Crystal & Space group & System & Method & Remark & Shortest B–In separation, defect charge 0 [Å] & Magnitude of the B displacement from its lattice site for defect charge 0 [Å] & Shortest B–In separation, defect charge -1 [Å] & Magnitude of the B displacement from its lattice site for defect charge -1 [Å] & Shortest B–In separation, defect charge -2 [Å] & Magnitude of the B displacement from its lattice site for defect charge -2 [Å] \\
\hline
zinc-blende InAs & F-43m & B(As) defect & HSE06 & this charge state isn't settled & 2.26 & 0.02 & 2.27 & 0.01 & 2.26 & 0.03 \\